First-principles data

CdAl4Sb4S (R3m), Se substituting for Sb (site 3 of 4), 1 in 16 by B1WC (remark: doubtful) → theoretical widest DOS gap near the Fermi level EF 0.704 eV, net magnetic moment of the simulation cell (spin only) 0.000 μB, largest on-site spin moment 0.000 μB
two-layer pseudowollastonite (CaSiO3) (C2/c), Sr_Ca (site 2 of 2), on 1 of 6 sublattice sites by HSE06 → theoretical widest DOS gap near the Fermi level EF 6.491 eV, theoretical E_LUMO − E_HOMO 6.491 eV
TlYNa2Br6 (R3), neutral Y_Na (site 2 of 2), simulation box of 40 atoms by HSE06 → theoretical widest DOS gap near the Fermi level EF 4.280 eV
wurtz-stannite ZnCu2SiS4, Ta_Zn, on 1 of 4 sublattice sites by CAM-B3LYP (remark: doubtful) → theoretical widest DOS gap near the Fermi level EF 3.552 eV [experimental value: undoped ZnCu2SiS4 (orthorhombic, wurtzite-derived, Pmn21): band gap 3.04 eV]